Computed values

Within DFT (LDA), Ca$_{2}$Y$_{2}$AgAuTe$_{6}$ in Amm2, #38 (remark: doubtful: it includes the strain energy of another functional's geometry) is found to have an excess enthalpy over a mechanical mixture of Cmcm CaYAgTe$_{3}$ and Cmcm CaYAuTe$_{3}$ of -0.331 meV per atom.